Computed values

When In4PtY [Cmcm] is calculated with DFT-r2SCAN, the reflectivity (450 nm) is 61 %, the reflectivity (550 nm) is 63 %, the reflectivity (633 nm) is 62 % and the reflectivity (650 nm) is 62 %.
We ran DFT-r2SCAN on Al5Co6Zr [Cmmm] and found that its Fermi-level density of states is 0.25 per eV per atom.
When Sb3O4F [Cc] is calculated with r²SCAN + spin-orbit coupling, the band gap E_g including spin-orbit coupling (r2SCAN) is 2.91 eV.
We ran DFT-r2SCAN on LaCuSi [Immm] and found that its enthalpy of formation is -0.63 eV atom⁻¹.